DFT results

EAM (force field) predicts that orthorhombic Mo1 Ta7 [Cmmm] ((010) biaxial strain, ε = -2.4%) has a V/N of 17.3 A^3/atom.
SevenNet-l3i5 (machine-learned potential) gives SnGe4Se4Te [R3m] a V/N of 25.8 A^3/atom.
HISS gives trigonal Ag2 Cu1 Pt3 [P-3m1] a V/N of 15.2 A^3/atom.
LDA gives HfTiAu2 [P4mm] (at 2.5 GPa) a V/N of 17.0 A^3/atom.